Mo$_{11}$OsLa$_{12}$N$_{36}$ [P1] | HSEsol | formation energy -0.93 eV/atom
MgGe$_{3}$O$_{7}$ [P$\bar{1}$] | DFT (r2SCAN) | formation energy -1.99 eV/atom
CoTc$_{5}$Ge$_{2}$ [Amm2] | DFT (r2SCAN) | formation energy 0.05 eV/atom
TlNaRbCsF$_{6}$ [F$\bar{4}$3m] | DFT (r2SCAN) | formation energy -2.68 eV/atom
H$_{8}$Si$_{9}$C$_{4}$O$_{15}$F$_{6}$ [P1] | DFT (r2SCAN) | formation energy -2.27 eV/atom
ordered TiTa$_{0.5}$Nb$_{0.5}$C$_{2}$ [R$\bar{3}$m] | DFT (r2SCAN) | formation energy -0.87 eV/atom
In$_{14}$ZnMnNaAs$_{16}$ [C2] | DFT (r2SCAN) | formation energy -0.36 eV/atom
VTaRbCsN$_{4}$ [I$\bar{4}$] | r2SCAN+rVV10 | formation energy -1.06 eV/atom